compound; space group; method; crystal density [g/cm3]; E_hull (compound itself excluded from the hull) [meV/atom]; total DOS at the Fermi energy [per eV per atom]
Y3CaSi8; P6/mmm, hexagonal; PBEsol; 3.91; 72; 0.55